Pb4CdSTe4 [R-3m, no. 166], (11-20)-oriented surface, t_film = 8.8 Å | LDA (remark: doubtful: it includes the strain energy of another functional's geometry) | specific surface energy 0.45 J/m²